Task: estimate the r2SCAN meta-GGA result for Co6Mn2C (No. 225).
Answer: interband contribution to ε2 at 3 eV 19 and interband contribution to ε2 at 5 eV 7.6

Q: What does r2SCAN meta-GGA give for Pd2Cu6Ge (C2/m)?
A: The interband contribution to ε2 at 3 eV is 10 and the interband contribution to ε2 at 5 eV is 5.4.

Q: What does r2SCAN meta-GGA give for PtTmP (No. 187)?
A: The interband contribution to ε2 at 0.5 eV is 16, the interband contribution to ε2 at 0.75 eV is 22, the interband contribution to ε2 at 1 eV is 12, the interband contribution to ε2 at 1.25 eV is 4.2, the interband contribution to ε2 at 1.5 eV is 11 and the interband contribution to ε2 at 2 eV is 14.

Q: What does r2SCAN meta-GGA give for IrYC2 (No. 38)?
A: The interband contribution to ε2 at 0.5 eV is 3.9, the interband contribution to ε2 at 0.75 eV is 11, the interband contribution to ε2 at 1 eV is 16, the interband contribution to ε2 at 1.25 eV is 9.5, the interband contribution to ε2 at 1.5 eV is 8.0 and the interband contribution to ε2 at 2 eV is 12.

Q: What does r2SCAN meta-GGA give for MoTaTi (No. 12)?
A: The interband contribution to ε2 at 3 eV is 22 and the interband contribution to ε2 at 5 eV is 15.

Task: estimate the r2SCAN meta-GGA result for Ru3NiY2 (No. 166).
Answer: interband contribution to ε2 at 3 eV 16 and interband contribution to ε2 at 5 eV 8.2

Task: estimate the r2SCAN meta-GGA result for SnGa3Au4 (No. 25).
Answer: interband contribution to ε2 at 3 eV 8.4 and interband contribution to ε2 at 5 eV 4.4

Q: What does r2SCAN meta-GGA give for Cr2Ni9Zn (P4/mmm)?
A: The interband contribution to ε2 at 3 eV is 16 and the interband contribution to ε2 at 5 eV is 5.8.

Q: What does r2SCAN meta-GGA give for Ag5Se (No. 65)?
A: The interband contribution to ε2 at 0.5 eV is 14, the interband contribution to ε2 at 0.75 eV is 15, the interband contribution to ε2 at 1 eV is 12, the interband contribution to ε2 at 1.25 eV is 15, the interband contribution to ε2 at 1.5 eV is 18 and the interband contribution to ε2 at 2 eV is 18.

Q: What does r2SCAN meta-GGA give for NiPt2 (Cmcm)?
A: The interband contribution to ε2 at 3 eV is 13 and the interband contribution to ε2 at 5 eV is 5.2.

Q: What does r2SCAN meta-GGA give for NiGe (No. 129)?
A: The interband contribution to ε2 at 0.5 eV is 19, the interband contribution to ε2 at 0.75 eV is 26, the interband contribution to ε2 at 1 eV is 29, the interband contribution to ε2 at 1.25 eV is 27, the interband contribution to ε2 at 1.5 eV is 23 and the interband contribution to ε2 at 2 eV is 25.

Q: What does r2SCAN meta-GGA give for Pd2La2Sb (No. 127)?
A: The interband contribution to ε2 at 3 eV is 14 and the interband contribution to ε2 at 5 eV is 8.4.

Task: estimate the r2SCAN meta-GGA result for Ru5Nb2SiB2 (No. 127).
Answer: interband contribution to ε2 at 0.5 eV 37, interband contribution to ε2 at 0.75 eV 8.7, interband contribution to ε2 at 1 eV 8.1, interband contribution to ε2 at 1.25 eV 14, interband contribution to ε2 at 1.5 eV 23 and interband contribution to ε2 at 2 eV 28

Task: estimate the r2SCAN meta-GGA result for CsCl-type MgNd.
Answer: interband contribution to ε2 at 0.5 eV 24, interband contribution to ε2 at 0.75 eV 28, interband contribution to ε2 at 1 eV 29, interband contribution to ε2 at 1.25 eV 31, interband contribution to ε2 at 1.5 eV 29 and interband contribution to ε2 at 2 eV 23

Q: What does r2SCAN meta-GGA give for Pd8Sb2P (No. 12)?
A: The interband contribution to ε2 at 0.5 eV is 57, the interband contribution to ε2 at 0.75 eV is 40, the interband contribution to ε2 at 1 eV is 33, the interband contribution to ε2 at 1.25 eV is 27, the interband contribution to ε2 at 1.5 eV is 22 and the interband contribution to ε2 at 2 eV is 16.

Q: What does r2SCAN meta-GGA give for Sn2In4Ba (No. 136)?
A: The interband contribution to ε2 at 0.5 eV is 135, the interband contribution to ε2 at 0.75 eV is 75, the interband contribution to ε2 at 1 eV is 59, the interband contribution to ε2 at 1.25 eV is 57, the interband contribution to ε2 at 1.5 eV is 49 and the interband contribution to ε2 at 2 eV is 26.

Q: What does r2SCAN meta-GGA give for LaBi2RuO8 (Cmmm)?
A: The interband contribution to ε2 at 3 eV is 2.9 and the interband contribution to ε2 at 5 eV is 5.1.

Task: estimate the r2SCAN meta-GGA result for InAu10Ca (No. 47).
Answer: interband contribution to ε2 at 3 eV 9.2 and interband contribution to ε2 at 5 eV 4.9

Task: estimate the r2SCAN meta-GGA result for Zn17MgSr (No. 160).
Answer: interband contribution to ε2 at 0.5 eV 191, interband contribution to ε2 at 0.75 eV 99, interband contribution to ε2 at 1 eV 55, interband contribution to ε2 at 1.25 eV 43, interband contribution to ε2 at 1.5 eV 41 and interband contribution to ε2 at 2 eV 33

Q: What does r2SCAN meta-GGA give for RhMgP (No. 189)?
A: The interband contribution to ε2 at 3 eV is 12 and the interband contribution to ε2 at 5 eV is 8.1.

Q: What does r2SCAN meta-GGA give for Zn2Ag2Sr (No. 139)?
A: The interband contribution to ε2 at 3 eV is 3.1 and the interband contribution to ε2 at 5 eV is 3.8.

Task: estimate the r2SCAN meta-GGA result for Ba3Cu2Zn4 (P-6m2).
Answer: interband contribution to ε2 at 3 eV 4.4 and interband contribution to ε2 at 5 eV 3.7

Task: estimate the r2SCAN meta-GGA result for GaAuLa4O (No. 63).
Answer: interband contribution to ε2 at 3 eV 7.9 and interband contribution to ε2 at 5 eV 4.6

Task: estimate the r2SCAN meta-GGA result for ScMgAuGa (F-43m).
Answer: interband contribution to ε2 at 3 eV 15 and interband contribution to ε2 at 5 eV 5.4